{"compound": "AlSiCN", "space_group": "Pmm2, #25", "method": "r2SCAN+rVV10", "net spin moment [Bohr magnetons per atom]": 0.0}
{"compound": "Co3CuN (cobalt copper nitride)", "space_group": "Pm-3m, #221", "system": "double counting: fixed, bands: pbesol, kelvin: 600", "method": "PBEsol+DMFT at 600 K with no U on the anions and a fixed double counting", "spectral weight on magnetic ions normalised to the total at the poorer edge of the DMFT energy gap, assigned 0 if there is no gap or a broad band sets it [%]": 0.00}
{"compound": "CsCl-type OsAl", "method": "r2SCAN", "elongation at peak tensile stress [%]": 14, "ideal strength under tension parallel to c [GPa]": 24.2}
{"compound": "Ba4AsS2", "space_group": "Cmcm, #63", "method": "r2SCAN", "volumetric mass density [g/cm3]": 4.40, "ΔE vs. competing phases [meV/atom]": 57, "cohesive energy [eV atom⁻¹]": 4.23, "DOS(EF) [per eV per atom]": 0.08}
{"compound": "LaNiGe3 (lanthanum nickel germanide)", "space_group": "Cmmm, #65", "system": "(111) facet, NM calculation", "method": "r2SCAN", "workfunction [eV]": 3.5}
{"compound": "SrTi3O7 (strontium titanium oxide)", "space_group": "P21/m, #11", "method": "HSE06", "heat of formation [eV atom⁻¹]": -3.2}
{"compound": "K2MgH4 (potassium magnesium hydride)", "space_group": "I4/mmm, #139", "system": "(001) facet", "method": "r2SCAN", "surface energy γ [J/m^2]": 0.1}
{"compound": "Fe2Al3Si (iron aluminum silicide)", "space_group": "Fd-3m, #227", "method": "r2SCAN", "compression modulus [GPa]": 135}
{"compound": "K2Ni3F8 (potassium nickel fluoride)", "space_group": "C2/m, #12", "method": "r2SCAN", "compression modulus [GPa]": 52}
{"compound": "Mo-Ru compound MoRu2", "space_group": "C2/m, #12", "method": "r2SCAN", "volumetric mass density [g/cm3]": 11.62, "ΔE vs. competing phases [meV/atom]": 53, "cohesive energy [eV atom⁻¹]": 6.07, "DOS(EF) [per eV per atom]": 0.75}
{"compound": "Ba3LaAu4", "space_group": "Im-3m", "method": "r2SCAN", "volumetric mass density [g/cm3]": 9.26, "ΔE vs. competing phases [meV/atom]": 72, "cohesive energy [eV atom⁻¹]": 3.70, "DOS(EF) [per eV per atom]": 0.84}
{"compound": "BaMgFe4O7 (barium magnesium iron oxide)", "space_group": "Cc, #9", "method": "HSE06", "computed Eg (direct) [eV]": 2.20, "volumetric mass density [g/cm3]": 4.98, "ΔE vs. competing phases [meV/atom]": 50}
{"compound": "B4COCl6", "space_group": "R3m", "method": "rev-vdW-DF2", "volumetric mass density [g/cm3]": 1.85, "ΔE vs. competing phases [meV/atom]": 317}
{"compound": "NaP4N7", "space_group": "C2/c", "system": "(100) surface", "method": "r2SCAN", "ionisation energy [eV]": 5.5}
{"compound": "Mn-Pd-Sn compound Mn2Pd3Sn", "space_group": "C2/m, #12", "system": "(101) facet", "method": "r2SCAN", "workfunction [eV]": 4.2}
{"compound": "Mg2RuO4 (magnesium ruthenium oxide)", "space_group": "P4122, #91", "system": "bands: r2scan", "method": "constrained RPA (on r2SCAN's bands without spin)", "Hubbard parameter U of the frontier d bands in the constrained random-phase approximation [eV]": 3.2, "intra-atomic exchange parameter J_cRPA for the frontier d states [eV]": 0.30, "U/W (cRPA, frontier d bands)": 2.08, "energy needed to transfer an electron from one ion to another, normalized by its orbitals' broadening from hopping": 1.42}